DFT results

At the DFT-r2SCAN level, an amorphous Ta0.8Mg0.2O2.2 gate dielectric on Si (remark: a learned potential made the glass; this method failed its lab check) shows a dielectric film density of 6.544 g/cm3 and an electronic dielectric constant of the gate insulator of 3.766.

According to r²SCAN+rVV10 with HSE06 band edges, Cd(0001) on YF3(001) (β-YF3 structure) has an n-type Schottky barrier height of 4.08 eV.

At the r²SCAN+rVV10 level, Au(111)/Nb2C(0001) shows a separation work of 4.11 J/m2, a min(W_sep, 2γ_metal) of 2.45 J/m2, a wetting angle of 0 degrees and an equilibrium interfacial distance d_0 of 2.27 Å.

At the r²SCAN+rVV10 level, P63/mmc AuSn(10-11) on Pa-3 MgSe2(100) shows a shortest interatomic distance across the interface of 2.54 Å and an interface dipole of 0.27 eV.